a single V adatom on V(110) by DFT (PBEsol) (remark: functionals disagree on its spin) → minimum adatom–V distance in the ground-state adsorption geometry 2.25 angstrom, vertical adatom height in the most favourable adsorption site, referenced to the clean surface's outermost atom 1.64 angstrom, net Bader charge at the lowest-energy adsorption site 0.00 e, Hirshfeld spin moment (absolute value) of the adsorbed atom at its global-minimum adsorption site 1.46 Bohr magnetons
sapphire (aluminum oxide), La_Al–Zr_Al complex, charge -1, spin 1, about C1 symmetry, nucleus: O with 3 Al at 1.82 to 2.02 Å and 1 La at 2.42 Å, 3.35 Å from the atom with the most spin by r²SCAN on HSE06 geometries (remark: in a test radical the isotropic part was over 25% off the all-electron value) → isotropic hyperfine parameter a for ¹⁷O -7.13 MHz, anisotropic part b of the ¹⁷O hyperfine interaction (A∥ = a_iso + 2b) -1.70 MHz